DFT results

gas-phase reaction PMe3 + NH3 → PMe2(NH2) + CH4 by r2SCAN-D4//PBE0-D3(BJ) (remark: not checked against measurements) => enthalpy of reaction at 298 K -21.7 kJ/mol